Calculated properties

Q: What does optB88-vdW//rev-vdW-DF2 give for Al(CH3)3 on Mo(110) at an initial Cp coverage of 2.3 nm⁻² (1.75 nm² cell) (remark: the same calculation in rev-vdW-DF2 missed its lab check on clean surfaces; an adsorbed state may be short-lived; it may split as it lands)?
A: The adsorbate binding energy (negative = attractive) is -1.62 eV.

Q: What does r²SCAN+rVV10//rev-vdW-DF2 give for NH3 adsorbed on Rh(111) with a precoverage of 3.0 PF3 nm⁻² (1.01 nm² cell) (remark: the same calculation in rev-vdW-DF2 missed its lab check on clean surfaces; the slab's lower magnetic state isn't used)?
A: The adsorbate binding energy (negative = attractive) is -1.39 eV and the coverage-induced change in adsorption energy from the clean surface (positive if weaker) is -0.13 eV.

Q: What does rev-vdW-DF2//r²SCAN+rVV10 give for MeOH adsorbed on bare diamond(100), with symmetric dimers (2×1) (coverage 0.99 per nm², intact) (remark: the same calculation in r2SCAN+rVV10 missed its lab check; at best metastable, as a reacted form is lower in r2SCAN+rVV10)?
A: The electronic adsorption energy ΔE_ads, exothermic negative is -0.35 eV.

Task: estimate the RPBE//rev-vdW-DF2 result for CH3CH(CH3)CH(CH3)CH3 on Al/Ru-terminated RuAl(110) (remark: the same calculation in rev-vdW-DF2 missed its lab check).
Answer: adsorbate binding energy (negative = attractive) 0.24 eV and formation energy relative to CH4(g) and H2(g) 4.31 eV

Task: estimate the RPBE//rev-vdW-DF2 result for atomic iodine on the nickel/silicon-terminated NiSi(111) surface precovered with chlorine at 6.9 atoms/nm² (1.16 nm² cell) (remark: the same calculation in rev-vdW-DF2 missed its lab check on clean surfaces).
Answer: adsorbate binding energy (negative = attractive) -1.35 eV and coverage-induced change in adsorption energy from the clean surface (positive if weaker) 0.98 eV

Q: What does r²SCAN+rVV10//rev-vdW-DF2 give for CH3CH2CH3 on Al/Cu-terminated η2-CuAl(001) (axis setting b < c < a) (remark: the same calculation in rev-vdW-DF2 missed its lab check)?
A: The adsorbate binding energy (negative = attractive) is -0.33 eV and the formation energy relative to CH4(g) and H2(g) is 1.18 eV.

Q: What does RPBE//rev-vdW-DF2 give for Ir(EtCp)(CO)2 adsorbed on Ir(111) precovered with 5.6 NH per nm² (1.61 nm² cell) (remark: the same calculation in rev-vdW-DF2 missed its lab check on clean surfaces; the layer rearranges into a higher form than its reference, and a lower one may exist; an adsorbate's ring lies on the surface, and has nearly left its metal; the layer has a lower arrangement that the search missed; the search may have missed a lower arrangement of the layer)?
A: The adsorbate binding energy (negative = attractive) is 0.09 eV and the coverage-induced change in adsorption energy from the clean surface (positive if weaker) is 1.18 eV.

Task: estimate the rev-vdW-DF2 result for AlI_ad on the RhAl(110) facet terminated by both Al and Rh and already bearing F adatoms at an areal density of 13.8 nm⁻² (1.01 nm² cell) (remark: this method missed its lab check on clean surfaces; the surface itself rearranges; the layer rearranges into a lower form than its reference; an adsorbed state may be short-lived; may include a further rebuilding of the surface; the layer is metastable).
Answer: adsorbate binding energy (negative = attractive) -4.18 eV and coverage-induced change in adsorption energy from the clean surface (positive if weaker) -1.08 eV

Task: estimate the rev-vdW-DF2//r²SCAN+rVV10 result for O2 adsorbed on the clean anatase TiO2(001) surface (coverage 0.78 per nm², intact) (remark: not checked against measurements; the real surface's reconstruction is left out; the surface is metastable, as it has a lower form).
Answer: electronic adsorption energy ΔE_ads, exothermic negative -0.13 eV

Q: What does r²SCAN+rVV10//rev-vdW-DF2 give for SiH2Cl2/Si-terminated NiSi2(111) with an Ni precoverage of 15.6 nm⁻² (1.15 nm² cell) (remark: the same calculation in rev-vdW-DF2 missed its lab check on clean surfaces; an adsorbed state may be short-lived; it may split as it lands)?
A: The adsorbate binding energy (negative = attractive) is -2.21 eV.

Task: estimate the r²SCAN+rVV10//rev-vdW-DF2 result for IrCl3 adsorbed on Si-terminated IrSi(011) (axes b < a < c) with 12.7 H per nm² adsorbed beforehand (1.57 nm² cell) (remark: the same calculation in rev-vdW-DF2 missed its lab check on clean surfaces; it may split as it lands).
Answer: adsorbate binding energy (negative = attractive) -4.29 eV

Q: What does rev-vdW-DF2//r²SCAN+rVV10 give for OH on α-cristobalite SiO2(101) with 4.9 Si-H/nm² (coverage 0.61 per nm², intact) (remark: not checked against measurements; at best metastable, as a reacted form is lower in r2SCAN+rVV10)?
A: The electronic adsorption energy ΔE_ads, exothermic negative is -0.14 eV.